formula, symmetry, case, functional, remark, ionization potential (IP) [eV]
ordered GaSe0.5S0.5, R3m, "2D sheet, 1 layer thick", LDA, doubtful, 6.15
(100) dibarium trisilicate surface, P2_1/c, 12.4 Å slab, r²SCAN, -, 5.57
Y4N2Te3, C2/m, "(010) surface, 8.1 Å film", HSEsol, -, 4.69
(010) ordered Ga0.75Al0.25As0.5Sb0.5 surface, Cm, 6.3 Å slab, HSE06, -, 5.26
(110) PbRhZrLi surface, F-43m, 13.7 Å slab, HSE06, -, 3.27
(100) ordered Cd0.8Hg0.2S0.2Se0.8 surface, Imm2, 4.3 Å slab, r²SCAN, -, 5.93
(100) NaFrH2 surface, P4/nmm, 9.0 Å slab, PBEsol, -, 3.62
AgGaTe2, P21/c, "(010) surface, 8.2 Å film", HISS+SOC, -, 5.80
SrMgSn, Pnma, "(100) surface, 8.1 Å film", r²SCAN, -, 4.11
potassium hexafluorobromate(V), R-3m, "(11-20) face, 11.5 Å slab", r²SCAN, -, 8.53
(010) CdPb3SeTe3 surface, Cm, 11.0 Å slab, BEEF-vdW, -, 4.80
(110) half-Heusler PbPtHf surface, -, 4.5 Å slab, HSE06, -, 4.04
HfSHBr, -, 2D sheet, r²SCAN, doubtful, 6.93
cesium hexafluoroiodate(V), R-3, "(11-20) face, 12.2 Å slab", r²SCAN, -, 7.69
MgC2, P42/mnm, "(110) surface, 8.3 Å film", MGGAC, -, 6.81
ScInN2, Pmc21, "(010) surface, 12.2 Å film", LDA, -, 5.56